CuPt-ordered In0.5Ga0.5P, carriers: electrons | PBEsol, with the gap widened to HSE06's | electronic permittivity with the gap widened to HSE06's: 9.4 | static permittivity with the gap widened to HSE06's: 12.1